First-principles data

SiO2/Si3N4 stack (structure 2), Si dangling bond (backed by three N) (charge +1; 2.5 Å into the amorphous Si3N4 from the interface; nearest its centre are Si at 0.0 Å, N at 1.7 Å and N at 1.7 Å) in a stack / PBEsol on HSE06 geometries (remark: atoms' shifts narrowly missed their lab check; one small model of the interface) / defect-induced Si 2p BE shift in the initial-state approximation (one atom, 3.1 Å from the defect center) 0.76 eV / defect-induced N 1s BE shift in the initial-state approximation (one atom, 3.2 Å from the defect center) 0.67 eV / defect-induced Si 2p XPS binding energy shift in the initial-state approximation for the one atom of the lower-valued of 2 types located 3.2 Å from the center of the defect 0.72 eV / initial-state Si 2p BE shift due to the defect for the atom with the higher of 2 distinct values 3.2 Å from its center 0.78 eV / defect-induced N 1s BE shift in the initial-state approximation (one atom, 3.4 Å from the defect center) 0.63 eV / defect-induced N 1s BE shift in the initial-state approximation (one atom, 3.7 Å from the defect center) 0.67 eV